Calculated properties

Sn3S3Te2Se, sheet | GGA-PBEsol (remark: doubtful: it includes the strain energy of another functional's geometry) | ΔE_mix vs. isostructural 2D SnSSe and 2D SnSTe 1.631 meV per atom
Sn2S2TeSe, nanosheet | GGA-PBE (remark: doubtful: it includes the strain energy of another functional's geometry) | ΔE_mix vs. isostructural 2D SnSSe and 2D SnSTe 2.980 meV per atom
Sn4S4TeSe3, nanosheet | GGA-PBEsol (remark: doubtful: the cell and its end members may not have kept one structure) | ΔE_mix vs. isostructural 2D SnSSe and 2D SnSTe 2.340 meV per atom